First-principles data

rev-vdW-DF2 gives CH3OH* on dmpd-precovered Ru(10-15) (1.2 dmpd/nm²) (1.69 nm² cell, dmpd: 2,4-dimethylpentadienyl) a total net Bader charge summed over the adsorbate atoms of -0.02 e, a Δφ on adsorption of -0.18 eV and an ω_max of the adsorbate (harmonic) of 3211 cm⁻¹.